Task: estimate the r²SCAN result for fluorine substituting for carbon in 4H-silicon carbide (P6$_{3}$mc, No. 186) (4H host, defect of charge +3 at the C site having 4 Si atoms between 1.88 and 1.90 Å away) (remark: such values missed their lab check).
Answer: ΔE$_{B}$(C 1s) relative to the perfect crystal (initial state, mean of 3 atoms 2.9 Å from the defect centre) 1.29 eV, ΔE$_{B}$(C 1s) relative to the perfect crystal (initial state, mean of 5 atoms 3.1 Å from the defect centre) 1.44 eV and ΔE$_{B}$(C 1s) relative to the perfect crystal (initial state, mean of 4 atoms 3.2 Å from the defect centre) 1.48 eV

Task: estimate the r²SCAN result for substitutional arsenic in diamond (carbon) (net charge +1 e) (remark: such values missed their lab check).
Answer: ΔE$_{B}$(C 1s) relative to the perfect crystal (initial state, mean of 4 atoms 1.8 Å from the defect centre) 0.84 eV and ΔE$_{B}$(C 1s) relative to the perfect crystal (initial state, mean of 12 atoms 2.6 Å from the defect centre) 1.02 eV